Simulation summary

Formula  Functional  Interface energy [J/m²]
Sb on In2AsP(110)  r2SCAN meta-GGA  0.562
BeTe (110) contacted by Ba  r2SCAN meta-GGA  -2.77
Ir on BeTe(110)  r2SCAN meta-GGA  1.33
BeTe (001) contacted by Ag  r2SCAN meta-GGA  0.752
CdSe (10-10) contacted by Au  r2SCAN meta-GGA  0.525
BP (001) contacted by TiGe2  r2SCAN meta-GGA  1.20
In2AsP (001) contacted by V  r2SCAN meta-GGA  -0.228
GaP (110) contacted by Na  r2SCAN meta-GGA  -0.139